DFT results

[rev-vdW-DF2] α-cristobalite SiO2(101) with 4.9 single silanols per nm², band of the In-O stretch of O bonded to Hf and In (one mode per cell) at the reacting site after the step Hf-O-H* + InMe3 → Hf-O-InMe2* + CH4 (earlier: HfCl4 binds at O-H and loses Cl as HCl, then H2O replaces the grafted group's Cl with OH, releasing HCl (three times)), 1.6 nm² cell (remark: not checked against measurements; the product may have lower forms; less sure, as it couples to atoms that were held): infrared intensity per cell for polarization perpendicular to the surface = 130 km/mol